Calculated properties

Cu2HgSnSe2Te2 [Fmm2], +0.5% uniaxial strain along [010]
functional: DFT (PBEsol)
remark: without LO-TO splitting
highest optical phonon frequency at Γ: 203 1/cm